DFT results

Calculations on AlC4SiW6 (#187) with GGA-PBE yield an average DOS within approximately ±0.4 eV of the Fermi level of 0.622 states/eV per atom.